Relaxed structures from a DFT study of Tl on Si's site at the 90° Shockley partial in Si (Fd-3m)

They can include metastable forms and reference structures, such as a clean host or a free molecule. Learned potentials proposed many of the starting structures, and made any amorphous part.

The defect in the dipole's cell (Si575Tl, charge -1), relaxed in r2SCAN:
576
Lattice="18.8433 -18.9121 -0.0004 21.0148 18.9121 -0.0003 0 0 15.3992" pbc="T T T"
Si 23.083 -12.991 0.045
Si 18.669 -12.202 0.042
Si 25.256 -12.158 0.035
Si 11.93 -9.847 0.035
Si 14.169 -9.048 0.002
Si 9.705 -5.786 0.05
Si 30.717 5.802 0.047
Si 26.254 9.063 0.003
Si 21.784 9.854 -0.001
Si 28.494 9.862 0.036
Si 15.163 12.175 0.047
Si 21.752 12.214 0.044
Si 17.34 13.003 0.046
Si 21.006 -16.151 0.107
Si 16.552 -15.35 0.098
Si 16.455 -12.99 0.052
Si 7.474 -6.652 0.056
Si 9.696 -3.37 0.071
Si 31.761 -2.885 0.144
Si 5.068 -2.746 0.113
Si 35.357 2.754 0.113
Si 8.647 2.895 0.128
Si 30.726 3.388 0.067
Si 4.339 3.568 0.104
Si 32.948 6.666 0.054
Si 23.967 13.003 0.053
Si 17.262 15.356 0.099
Si 23.871 15.362 0.099
Si 19.433 16.164 0.101
Si 37.948 -0.393 0.196
Si 2.48 0.404 0.2
Si 4.738 -0.391 0.265
Si 35.689 0.398 0.267
Si 31.321 -0.604 0.537
Si 9.09 0.617 0.534
Si 29.035 -0.569 1.372
Si 11.361 0.626 1.422
Si 28.56 -2.819 1.619
Si 15.746 -0.399 1.686
Si 22.42 -0.386 1.746
Si 18.009 0.394 1.747
Si 24.684 0.406 1.685
Si 30.746 -6.837 1.846
Si 26.381 -5.915 1.839
Si 26.395 -3.571 1.756
Si 13.149 -3.474 1.823
Si 19.903 -3.54 1.822
Si 15.45 -2.744 1.816
Si 22.14 -2.735 1.81
Si 18.288 2.744 1.811
Si 24.976 2.753 1.813
Si 11.777 2.908 1.782
Si 27.276 3.487 1.821
Si 13.993 3.59 1.799
Si 20.524 3.551 1.822
Si 14.055 5.928 1.839
Si 11.92 9.772 1.837
Si 15.296 -9.838 1.931
Si 21.948 -9.843 1.914
Si 28.522 -9.801 1.862
Si 17.527 -9.055 1.917
Si 24.143 -9.037 1.904
Si 17.563 -6.692 1.873
Si 24.175 -6.689 1.86
Si 13.086 -5.854 1.879
Si 19.796 -5.9 1.863
Si 20.631 5.91 1.864
Si 27.337 5.867 1.879
Si 16.259 6.703 1.862
Si 22.864 6.703 1.874
Si 9.686 6.795 1.855
Si 16.279 9.048 1.907
Si 22.897 9.066 1.919
Si 18.475 9.856 1.918
Si 25.128 9.852 1.932
Si 17.691 -16.143 2.031
Si 19.888 -15.35 2.023
Si 13.091 -13.017 1.985
Si 19.785 -12.994 1.973
Si 15.317 -12.209 1.971
Si 21.982 -12.199 1.963
Si 10.814 -9.024 1.962
Si 10.828 -6.619 1.962
Si 32.904 -5.972 1.977
Si 6.317 -5.884 1.986
Si 6.245 -3.512 2.025
Si 34.999 -2.763 2.023
Si 8.465 -2.648 2.032
Si 31.955 2.656 2.028
Si 5.436 2.767 2.04
Si 34.176 3.522 2.023
Si 7.566 3.658 2.04
Si 7.507 5.988 1.966
Si 29.596 6.632 1.962
Si 29.609 9.036 1.962
Si 18.438 12.211 1.967
Si 25.104 12.222 1.972
Si 20.636 13.005 1.975
Si 20.534 15.361 2.026
Si 22.73 16.153 2.031
Si 32.864 -3.632 2.053
Si 1.407 -0.4 2.118
Si 39.013 0.409 2.118
Si 34.615 -0.419 2.209
Si 5.804 0.421 2.214
Si 8.085 -0.311 2.394
Si 32.337 0.317 2.399
Si 12.375 -0.306 3.416
Si 28.056 0.306 3.414
Si 25.762 -0.394 3.586
Si 14.67 0.402 3.586
Tl 29.634 -3.769 3.679
Si 16.553 -3.54 3.746
Si 23.215 -3.526 3.738
Si 18.814 -2.751 3.742
Si 25.441 -2.738 3.708
Si 12.025 -2.647 3.739
Si 19.086 -0.4 3.678
Si 21.343 0.408 3.677
Si 15 2.745 3.715
Si 28.398 2.651 3.738
Si 21.612 2.76 3.742
Si 17.222 3.539 3.739
Si 23.874 3.55 3.746
Si 10.774 3.757 3.733
Si 25.209 -9.851 3.833
Si 18.641 -9.841 3.847
Si 27.397 -9.077 3.787
Si 20.856 -9.047 3.835
Si 27.414 -6.768 3.767
Si 14.2 -6.667 3.808
Si 20.892 -6.688 3.792
Si 29.652 -6.249 3.778
Si 16.455 -5.903 3.793
Si 23.108 -5.884 3.78
Si 17.324 5.896 3.782
Si 23.971 5.913 3.793
Si 10.78 6.062 3.77
Si 13.001 6.736 3.769
Si 19.538 6.701 3.793
Si 26.225 6.682 3.808
Si 13.001 9.055 3.79
Si 19.569 9.06 3.837
Si 15.196 9.836 3.836
Si 21.784 9.854 3.849
Si 16.55 -15.35 3.948
Si 16.455 -12.989 3.902
Si 23.074 -13.004 3.895
Si 18.67 -12.202 3.892
Si 25.244 -12.177 3.885
Si 11.93 -9.848 3.885
Si 14.169 -9.048 3.851
Si 7.474 -6.653 3.905
Si 9.705 -5.786 3.899
Si 9.696 -3.371 3.919
Si 30.728 3.38 3.92
Si 30.717 5.796 3.899
Si 32.948 6.665 3.904
Si 26.254 9.062 3.851
Si 28.494 9.861 3.885
Si 15.165 12.171 3.889
Si 21.751 12.214 3.894
Si 17.338 13.005 3.899
Si 23.966 13.001 3.902
Si 23.87 15.361 3.948
Si 21.001 -16.157 3.957
Si 31.948 -2.784 4.018
Si 5.066 -2.747 3.963
Si 37.939 -0.393 4.049
Si 2.477 0.4 4.05
Si 35.353 2.756 3.963
Si 8.647 2.896 3.978
Si 4.333 3.559 3.954
Si 17.235 15.358 3.957
Si 19.413 16.16 3.958
Si 4.736 -0.392 4.115
Si 35.679 0.399 4.113
Si 31.354 -0.578 4.403
Si 9.09 0.618 4.384
Si 29.065 -0.585 5.299
Si 11.36 0.626 5.271
Si 15.746 -0.399 5.535
Si 24.683 0.405 5.535
Si 22.42 -0.386 5.596
Si 18.009 0.394 5.596
Si 11.777 2.908 5.631
Si 13.993 3.591 5.648
Si 28.521 -9.8 5.709
Si 30.749 -6.835 5.727
Si 17.564 -6.691 5.722
Si 24.178 -6.688 5.71
Si 13.086 -5.854 5.728
Si 19.797 -5.899 5.711
Si 26.385 -5.912 5.683
Si 26.435 -3.567 5.659
Si 13.149 -3.474 5.671
Si 19.903 -3.54 5.669
Si 15.45 -2.743 5.664
Si 22.139 -2.735 5.658
Si 18.288 2.744 5.66
Si 24.977 2.751 5.664
Si 27.278 3.487 5.672
Si 20.524 3.551 5.671
Si 14.055 5.928 5.69
Si 20.631 5.91 5.713
Si 27.337 5.867 5.727
Si 16.259 6.703 5.713
Si 22.864 6.703 5.723
Si 9.686 6.796 5.708
Si 11.919 9.773 5.737
Si 13.093 -13.011 5.836
Si 19.785 -12.994 5.823
Si 15.32 -12.206 5.821
Si 21.983 -12.199 5.813
Si 15.297 -9.836 5.781
Si 21.949 -9.843 5.766
Si 17.529 -9.053 5.767
Si 10.814 -9.024 5.811
Si 24.145 -9.035 5.752
Si 10.828 -6.619 5.811
Si 32.912 -5.978 5.818
Si 6.317 -5.884 5.835
Si 28.602 -2.807 5.772
Si 7.507 5.988 5.816
Si 29.596 6.632 5.811
Si 16.279 9.048 5.756
Si 29.609 9.037 5.811
Si 22.897 9.066 5.768
Si 18.476 9.856 5.768
Si 25.128 9.852 5.78
Si 18.438 12.21 5.816
Si 25.105 12.222 5.821
Si 20.636 13.005 5.825
Si 17.691 -16.143 5.881
Si 19.888 -15.35 5.873
Si 32.9 -3.643 5.92
Si 6.245 -3.512 5.874
Si 35.019 -2.761 5.922
Si 8.465 -2.648 5.88
Si 31.959 2.679 5.893
Si 5.436 2.767 5.889
Si 34.181 3.531 5.876
Si 7.566 3.658 5.891
Si 20.533 15.361 5.875
Si 22.73 16.153 5.881
Si 1.407 -0.4 5.968
Si 39.012 0.409 5.967
Si 34.62 -0.413 6.067
Si 5.804 0.421 6.063
Si 8.085 -0.311 6.243
Si 32.349 0.353 6.259
Si 12.375 -0.306 7.266
Si 28.044 0.346 7.266
Si 25.757 -0.393 7.437
Si 14.67 0.401 7.435
Si 19.085 -0.4 7.527
Si 21.34 0.409 7.526
Si 27.426 -9.047 7.636
Si 20.888 -6.69 7.642
Si 27.428 -6.726 7.615
Si 29.646 -6.044 7.615
Si 16.454 -5.903 7.642
Si 23.101 -5.885 7.629
Si 29.65 -3.735 7.614
Si 16.552 -3.541 7.594
Si 23.186 -3.527 7.598
Si 18.813 -2.751 7.589
Si 25.402 -2.738 7.562
Si 12.024 -2.647 7.588
Si 15 2.744 7.565
Si 28.392 2.68 7.605
Si 21.611 2.761 7.591
Si 17.221 3.538 7.588
Si 23.873 3.551 7.594
Si 10.774 3.754 7.583
Si 17.324 5.896 7.632
Si 23.971 5.914 7.642
Si 10.781 6.058 7.621
Si 13.006 6.717 7.629
Si 19.539 6.701 7.642
Si 23.083 -12.991 7.744
Si 18.67 -12.202 7.742
Si 25.256 -12.157 7.734
Si 11.931 -9.845 7.735
Si 18.639 -9.842 7.697
Si 25.229 -9.823 7.682
Si 14.17 -9.047 7.701
Si 20.853 -9.048 7.685
Si 14.199 -6.667 7.658
Si 9.705 -5.786 7.748
Si 26.225 6.683 7.656
Si 13.013 9.03 7.656
Si 19.57 9.06 7.687
Si 26.254 9.063 7.7
Si 15.2 9.834 7.689
Si 21.784 9.854 7.698
Si 28.494 9.862 7.734
Si 15.168 12.171 7.736
Si 21.752 12.214 7.743
Si 21.006 -16.151 7.806
Si 16.553 -15.348 7.799
Si 16.456 -12.988 7.752
Si 7.474 -6.652 7.754
Si 9.696 -3.37 7.768
Si 31.781 -2.881 7.835
Si 5.067 -2.746 7.812
Si 35.358 2.759 7.814
Si 8.648 2.895 7.828
Si 30.724 3.396 7.777
Si 4.339 3.569 7.803
Si 30.716 5.807 7.752
Si 32.949 6.669 7.755
Si 17.344 13.003 7.751
Si 23.967 13.003 7.751
Si 17.273 15.356 7.825
Si 23.871 15.362 7.797
Si 19.441 16.164 7.821
Si 37.948 -0.393 7.903
Si 2.48 0.404 7.899
Si 4.737 -0.391 7.965
Si 35.689 0.403 7.965
Si 31.335 -0.601 8.233
Si 9.091 0.617 8.233
Si 29.059 -0.61 9.109
Si 11.361 0.625 9.121
Si 15.745 -0.401 9.383
Si 22.412 -0.384 9.447
Si 18.006 0.394 9.444
Si 24.675 0.408 9.382
Si 26.374 -5.918 9.535
Si 26.433 -3.578 9.489
Si 13.146 -3.474 9.52
Si 19.89 -3.54 9.523
Si 28.652 -2.894 9.497
Si 15.446 -2.745 9.511
Si 22.121 -2.732 9.513
Si 18.287 2.743 9.508
Si 24.972 2.756 9.515
Si 11.778 2.905 9.482
Si 27.268 3.506 9.527
Si 13.995 3.582 9.503
Si 20.523 3.551 9.519
Si 14.06 5.918 9.546
Si 15.294 -9.838 9.631
Si 21.949 -9.842 9.615
Si 28.523 -9.796 9.56
Si 17.526 -9.055 9.617
Si 24.146 -9.034 9.602
Si 30.737 -6.786 9.554
Si 17.56 -6.692 9.572
Si 24.168 -6.69 9.559
Si 13.085 -5.854 9.578
Si 19.792 -5.9 9.561
Si 20.631 5.911 9.562
Si 27.332 5.881 9.583
Si 16.261 6.701 9.564
Si 22.863 6.705 9.571
Si 9.688 6.799 9.557
Si 16.283 9.046 9.608
Si 22.897 9.068 9.617
Si 11.908 9.807 9.562
Si 18.479 9.854 9.62
Si 25.128 9.857 9.628
Si 17.695 -16.141 9.731
Si 19.891 -15.348 9.723
Si 13.09 -13.015 9.685
Si 19.787 -12.992 9.673
Si 15.317 -12.209 9.671
Si 21.985 -12.197 9.663
Si 10.814 -9.022 9.661
Si 10.827 -6.618 9.662
Si 32.916 -5.978 9.668
Si 6.318 -5.882 9.684
Si 32.86 -3.644 9.747
Si 6.247 -3.511 9.723
Si 34.992 -2.757 9.745
Si 8.468 -2.647 9.73
Si 31.957 2.662 9.733
Si 5.439 2.77 9.739
Si 34.179 3.524 9.725
Si 7.568 3.662 9.74
Si 7.509 5.993 9.666
Si 29.593 6.639 9.664
Si 29.608 9.041 9.662
Si 18.442 12.208 9.668
Si 25.105 12.225 9.669
Si 20.64 13.005 9.677
Si 20.549 15.361 9.734
Si 22.742 16.155 9.736
Si 1.412 -0.398 9.82
Si 39.018 0.411 9.82
Si 34.62 -0.409 9.914
Si 5.806 0.423 9.912
Si 8.086 -0.31 10.093
Si 32.337 0.323 10.096
Si 12.376 -0.308 11.116
Si 28.048 0.322 11.104
Si 25.753 -0.392 11.282
Si 14.672 0.395 11.286
Si 29.651 -3.743 11.425
Si 16.542 -3.541 11.444
Si 23.198 -3.526 11.434
Si 18.797 -2.75 11.439
Si 25.422 -2.738 11.406
Si 12.025 -2.648 11.439
Si 19.079 -0.4 11.377
Si 21.333 0.412 11.375
Si 15.005 2.734 11.415
Si 28.393 2.666 11.436
Si 21.607 2.763 11.441
Si 17.223 3.536 11.439
Si 23.868 3.555 11.443
Si 10.775 3.756 11.432
Si 18.64 -9.841 11.547
Si 25.229 -9.822 11.533
Si 20.854 -9.047 11.535
Si 27.426 -9.046 11.487
Si 14.197 -6.668 11.508
Si 20.886 -6.688 11.491
Si 27.428 -6.725 11.466
Si 29.648 -6.05 11.472
Si 16.451 -5.904 11.492
Si 23.1 -5.884 11.479
Si 17.327 5.894 11.483
Si 23.968 5.919 11.492
Si 10.782 6.061 11.47
Si 13.002 6.736 11.469
Si 19.541 6.699 11.493
Si 26.218 6.699 11.505
Si 13.003 9.058 11.489
Si 19.573 9.058 11.538
Si 15.199 9.837 11.536
Si 21.787 9.853 11.548
Si 16.554 -15.349 11.648
Si 16.456 -12.989 11.601
Si 23.084 -12.989 11.594
Si 18.671 -12.201 11.591
Si 25.257 -12.156 11.584
Si 11.929 -9.848 11.585
Si 14.168 -9.049 11.551
Si 7.474 -6.649 11.605
Si 9.706 -5.785 11.599
Si 9.696 -3.37 11.619
Si 30.726 3.385 11.62
Si 30.716 5.801 11.599
Si 32.948 6.666 11.604
Si 26.251 9.074 11.55
Si 28.493 9.866 11.585
Si 15.166 12.172 11.59
Si 21.755 12.213 11.594
Si 17.34 13.003 11.598
Si 23.97 13.002 11.602
Si 23.881 15.362 11.649
Si 21.008 -16.15 11.656
Si 31.778 -2.885 11.688
Si 5.074 -2.745 11.663
Si 2.485 0.406 11.749
Si 35.357 2.758 11.663
Si 8.648 2.897 11.678
Si 4.341 3.57 11.654
Si 17.243 15.357 11.66
Si 19.421 16.163 11.66
Si 4.742 -0.39 11.814
Si 37.945 -0.392 11.75
Si 35.686 0.402 11.817
Si 31.333 -0.605 12.087
Si 9.091 0.619 12.083
Si 29.058 -0.607 12.96
Si 11.361 0.625 12.97
Si 15.745 -0.401 13.237
Si 24.673 0.412 13.229
Si 26.429 -3.579 13.34
Si 28.648 -2.896 13.3
Si 22.114 -2.732 13.345
Si 22.411 -0.383 13.292
Si 18.007 0.393 13.298
Si 11.778 2.906 13.33
Si 13.996 3.582 13.344
Si 28.522 -9.797 13.411
Si 30.735 -6.786 13.415
Si 17.559 -6.693 13.422
Si 24.167 -6.69 13.409
Si 13.085 -5.855 13.429
Si 19.791 -5.9 13.411
Si 26.372 -5.919 13.386
Si 13.147 -3.475 13.373
Si 19.885 -3.54 13.363
Si 15.447 -2.745 13.367
Si 18.287 2.743 13.361
Si 24.971 2.759 13.36
Si 27.267 3.511 13.359
Si 20.523 3.551 13.372
Si 14.061 5.917 13.381
Si 20.631 5.91 13.414
Si 27.332 5.885 13.42
Si 16.261 6.702 13.411
Si 22.863 6.705 13.424
Si 9.688 6.798 13.406
Si 11.907 9.807 13.412
Si 13.09 -13.017 13.535
Si 19.787 -12.992 13.523
Si 15.317 -12.21 13.52
Si 21.984 -12.197 13.513
Si 15.294 -9.839 13.48
Si 21.949 -9.842 13.465
Si 17.525 -9.056 13.466
Si 10.814 -9.022 13.511
Si 24.145 -9.035 13.453
Si 10.827 -6.618 13.512
Si 32.914 -5.978 13.523
Si 6.318 -5.882 13.536
Si 7.509 5.993 13.516
Si 29.594 6.637 13.51
Si 16.282 9.048 13.456
Si 29.609 9.04 13.51
Si 22.897 9.068 13.469
Si 18.479 9.854 13.466
Si 25.128 9.856 13.483
Si 18.44 12.209 13.516
Si 25.105 12.225 13.523
Si 20.639 13.005 13.524
Si 17.694 -16.142 13.58
Si 19.891 -15.348 13.573
Si 32.854 -3.645 13.607
Si 6.248 -3.511 13.576
Si 34.987 -2.759 13.595
Si 8.468 -2.647 13.582
Si 31.957 2.659 13.581
Si 5.439 2.77 13.589
Si 34.178 3.523 13.575
Si 7.568 3.661 13.59
Si 20.545 15.362 13.571
Si 22.739 16.155 13.578
Si 1.413 -0.398 13.666
Si 39.019 0.411 13.666
Si 34.619 -0.411 13.766
Si 5.806 0.423 13.764
Si 8.087 -0.31 13.943
Si 32.336 0.32 13.95
Si 28.036 0.366 14.931
Si 12.375 -0.306 14.966
Si 25.751 -0.389 15.126
Si 14.67 0.401 15.136
Si 29.637 -3.736 15.234
Si 25.382 -2.734 15.238
Si 19.085 -0.4 15.228
Si 21.341 0.408 15.227
Si 27.425 -9.048 15.339
Si 20.886 -6.69 15.34
Si 27.426 -6.727 15.316
Si 29.643 -6.045 15.33
Si 16.454 -5.904 15.343
Si 23.099 -5.885 15.329
Si 16.552 -3.541 15.297
Si 23.172 -3.527 15.268
Si 18.813 -2.752 15.292
Si 12.024 -2.647 15.29
Si 15 2.744 15.265
Si 28.389 2.693 15.269
Si 21.611 2.76 15.292
Si 17.221 3.538 15.289
Si 23.872 3.551 15.295
Si 10.774 3.754 15.281
Si 17.324 5.895 15.332
Si 23.971 5.914 15.343
Si 10.782 6.058 15.318
Si 13.007 6.715 15.307
Si 19.539 6.701 15.344
Si 13.013 9.028 15.322
Si 18.638 -9.842 15.396
Si 25.228 -9.823 15.383
Si 20.852 -9.049 15.384
Si 14.199 -6.668 15.358
Si 26.224 6.684 15.358
Si 19.57 9.06 15.388
Si 15.198 9.837 15.385
